Computed values

ordered Ir3Te0.5S1.5 (R3); GGA-PBEsol (remark: doubtful: the cell and its end members may not have kept one structure); ΔE_mix vs. R32 Ir3Te2 and R32 Ir3S2: 28.01 meV atom⁻¹
Ir3TeS (R3); PET-OMAD-S (machine-learned potential); ΔE_mix vs. R32 Ir3Te2 and R32 Ir3S2: 27.32 meV atom⁻¹